First-principles data

HfSnS₄, S-site P (next to 1 Hf and 2 Sn) in a sheet, with 12.5% phosphorus by HISS (remark: doubtful) -> conduction band minimum below the vacuum level 5.63 eV